CsGa(SeO₄)₂ in P-3, no. 147 by r²SCAN -> calculated minimum direct band gap 4.16 eV